silicon (Si), defect pair of nitrogen on a lattice site and selenium on a lattice site, charge 0, spin 1/2, about C3v symmetry, nucleus: N with 3 Si at 1.83 Å, part of the defect, 4.56 Å from the atom with the most spin by DD-PBE0 on HSE06 geometries (remark: the cell is far too small for this state; sensitive to the k-mesh) -> isotropic ¹⁴N hfcc 23.3 MHz, ¹⁴N anisotropic hyperfine constant b (A∥ = a + 2b) 0.48 MHz, ¹⁴N nuclear quadrupole coupling constant -3.31 MHz, atomic spin population (Voronoi partitioning) 0.018 electrons